First-principles data

dissociation of adsorbed Al(CH₃)I into adsorbed Al(CH₃) and an adsorbed I atom on Al-terminated γ-TiAl(110) was studied in rev-vdW-DF2 (remark: this method missed its lab check), where its activation energy (E_a) relative to the adsorbed reactant state equals 0.01 eV. the reaction Ru(C6H6)(tmm)* → Ru(C6H6)* + tmm* on Ru(0001) (tmm: trimethylenemethane) was studied in rev-vdW-DF2 (remark: this method missed its lab check; the path may rise further; only an estimate, as no saddle converged), where its activation energy (E_a) relative to the adsorbed reactant state equals 1.82 eV and its apparent activation barrier, referenced to the gas-phase reactant equals 0.08 eV. the reaction NH₃(a) → NH₂(a) + H(a) on RhSi(011) in the MnP structure with Si termination (axes b < a < c) was studied in r²SCAN+rVV10//rev-vdW-DF2 (remark: the same calculation in rev-vdW-DF2 missed its lab check), where its activation energy (E_a) relative to the adsorbed reactant state equals 0.88 eV and its apparent activation barrier, referenced to the gas-phase reactant equals -0.43 eV. the reaction CNH* → CN* + H* on Sc/Si-terminated ScSi(010) (axes c < a < b) was studied in r²SCAN+rVV10//rev-vdW-DF2 (remark: the same calculation in rev-vdW-DF2 missed its lab check), where its activation energy (E_a) relative to the adsorbed reactant state equals 1.20 eV.